Computed values

[r2SCAN+rVV10] amorphous Ta2O5 with 4.7 OH per nm², reaction O-H* + Ru(tmm)(CO)3 → O-Ru(CO)3(tmm·H)* (Ru(tmm)(CO)3 = tricarbonyl(trimethylenemethane)ruthenium) at a full inhibitor layer of acetic acid (bound by AcOH + OH* → C2H3O2* + H2O; 3.9 per nm²), less one molecule per cell,, 1.27 nm² cell (remark: not checked against measurements; one patch of a glass that a learned potential made; the slab has a lower form): transition-state energy (relative to the separated reactants) = 0.02 eV, activation barrier (from the adsorbed state) = 1.18 eV, shift of the transition-state energy by the inhibitor (inhibited less uninhibited surface, each at its best site) = -0.24 eV, reaction energy (from the separated reactants to the adsorbed products) = -0.78 eV
[HSE06 on r2SCAN geometries] amorphous gallium-zinc oxide (1:1 Ga:Zn), Zn atom (bonded to 4 O; 3.89 Å from the defect) at interstitial H (charge +1; as a hydroxyl; nearest metals Ga at 2.2 Å, Zn at 2.4 Å, Zn at 2.5 Å, Zn at 2.6 Å and Ga at 2.7 Å) (remark: such values missed their lab check; a learned potential made the glass): quadrupole coupling C_Q of ⁶⁷Zn = 9.9 MHz
[rev-vdW-DF2//r2SCAN+rVV10] Cu2O(100) with 5.6 bridging OH per nm² (a model of copper's native oxide), bis(cyclopentadienyl)cobalt adsorbed, 1.43 nm² cell (remark: not checked against measurements): molecular adsorption energy (negative if bound) = -0.61 eV
[r2SCAN ΔSCF on r2SCAN+rVV10 geometries] α-cristobalite SiO₂(101) slab with single (Q3) silanols at a coverage of 4.9 nm⁻², O atom (bonded to C and Al) of intact adsorbed Al(OiPr)3, surface coverage 0.61 nm⁻² (remark: not checked against measurements): core-level O 1s binding-energy shift (relative to O bonded to C and Al in gaseous Al(OiPr)3) = -0.64 eV, initial-state part of the O 1s shift (relative to O bonded to C and Al in gaseous Al(OiPr)3) = -0.16 eV, final-state (screening) part of the O 1s shift (relative to O bonded to C and Al in gaseous Al(OiPr)3) = -0.48 eV